Computed values

compound & symmetry & case & theory & remark & work function [eV] \\
\hline
VS(11$\bar{2}$0) surface & No. 187 & 9.3 Å thin film & DFT-r2SCAN & doubtful & 3.94 \\
MoPtPdNi(110) surface & No. 99 & 7.7 Å thin film & HISS+SOC & - & 4.72 \\
NiCu$_4$Al$_2$(010) surface & No. 8 & 5.4 Å thin film & DFT-r2SCAN & - & 4.41 \\
Rh2PtIn & I4/mmm & (100) surface, 6.0 Å film & MS-B86bl & - & 4.77 \\
MgAgCu$_2$(100) surface & No. 139 & 3.8 Å thin film & DFT-r2SCAN & - & 3.95 \\
TiWO3 & C2/m & (100) surface, 15.6 Å film & DFT-HSE06 & - & 3.80 \\
Zr$_2$CuGe$_4$(001) surface & No. 63 & 9.4 Å thin film & DFT-PBEsol & - & 4.32 \\
Zr$_2$Sn(001) surface & No. 62 & 18.2 Å thin film & DFT (LDA) & - & 3.14 \\
Pd$_3$Au(100) surface & No. 139 & 7.9 Å thin film & DFT-r2SCAN & - & 5.19 \\
ZrNbGa(100) surface & No. 139 & 5.7 Å thin film & r2SCAN+SOC & - & 3.68 \\
HfCrS$_2$Te$_2$ & No. 10 & 2D slab, 2 layers thick & DFT (LDA) & - & 5.45 \\
Ti$_2$O$_3$ & - & thin film exposing the (11$\bar{2}$0) face, ~8 Å thick, outermost O replaced by S & HSEsol & - & 4.98 \\
PdAu$_3$In$_2$(100) surface & No. 12 & 12.0 Å thin film & DFT-HSE06 & - & 4.37 \\
Mn$_3$Fe$_5$(11$\bar{2}$0) surface & No. 166 & 4.8 Å thin film & DFT-PBEsol & doubtful & 4.12 \\
Ti$_6$AuAs$_2$(10$\bar{1}$0) surface & No. 189 & 18.2 Å thin film & DFT-PBEsol & - & 4.04 \\
PtCu$_2$(10$\bar{1}$0) surface & No. 164 & 6.9 Å thin film & DFT-PBEsol & - & 5.07 \\
Pt$_3$Au$_2$ & - & thin film exposing the (0001) face, slab thickness ca. 12 Å, Miller indices {111} in the underlying cubic lattice, Pd substitution at the outermost Pt positions & vdW-DF3-opt2 & doubtful & 5.65 \\
Ca4Sb2N & I4/mmm & (100) surface, 11.8 Å film & DFT-HSE06 & - & 3.81 \\
Sr$_2$N$_2$F(010) surface & No. 15 & 4.2 Å thin film & DFT-r2SCAN & - & 2.09 \\
Y$_3$Ru$_2$Ge$_4$(010) surface & No. 12 & 6.4 Å thin film & N12 & - & 3.56 \\
AlB$_2$As$_3$(100) surface & No. 119 & 5.3 Å thin film & TASK & - & 4.87 \\
L10 CoNi & P4/mmm & (110) surface, 10.3 Å film & TM & - & 4.81 \\
CeRh$_2$Ge$_2$(100) surface & No. 139 & 6.2 Å thin film & HISS & doubtful & 3.96 \\
LaRh$_6$In$_5$(010) surface & No. 65 & 13.6 Å thin film & DFT-PBEsol & - & 4.64 \\